{"compound": "ordered Mg0.2Cd0.2Hg0.6S(100) surface", "space_group": "Imm2", "system": "8.3 Å slab", "method": "r²SCAN+D4", "ionization potential [eV]": 5.99}
{"compound": "24H-cadmium(II) iodide", "space_group": "P3m1", "system": "two-dimensional structure, 1 monolayer", "method": "PBE0@PBE", "ionization potential [eV]": 7.32}
{"compound": "rock-salt gallium(III) nitride(001) surface", "space_group": "Fm-3m", "system": "10.6 Å slab", "expt.": "GaN (P63mc): ionisation energy = 7.5 eV (p-type; sum of electron affinity and band gap)", "method": "r2SCAN meta-GGA", "ionization potential [eV]": 4.77}
{"compound": "MgO", "space_group": "Fm-3m", "system": "(001) surface, 8.5 Å film", "expt.": "MgO (Fm-3m): ionisation energy = 6.7 eV (MIES)", "method": "vdW-DF", "ionization potential [eV]": 5.17}
{"compound": "GeI2 (germanium diiodide)", "space_group": "R-3m", "system": "two-dimensional structure, layer count 2", "method": "PBE0@PBE", "ionization potential [eV]": 6.53}
{"compound": "Ga3As2Sb", "space_group": "P3m1", "system": "(11-20) surface, 4.1 Å film", "method": "RPBE", "ionization potential [eV]": 4.91}
{"compound": "beta-YDS(110) surface", "system": "10.8 Å slab", "method": "HSE06@PBE", "ionization potential [eV]": 7.63}
{"compound": "SnGe2Te3(010) surface", "space_group": "Cm", "system": "4.3 Å slab", "method": "DFT (PBE)", "ionization potential [eV]": 4.63}